B3LYP-D4/C-PCM run on the intermediate in the aqueous cleavage of the Si-Si bond of Si(SiH3)(OH)F-SiH3 (a cluster model of silicon) by water, 3 further explicit waters, in pure water, associative path; at this point: adduct finished: Si–Si_LG distance (LG: leaving group) = 2.356 angstrom